Computed values

Formula	Space group	Method	Elastic Debye temperature [K]
rhombohedral Ga3In2P5	R3m	PET-OMAD-S (machine-learned potential)	335.4
orthorhombic In4P3Sb	Amm2	SevenNet-0 (machine-learned potential)	206.1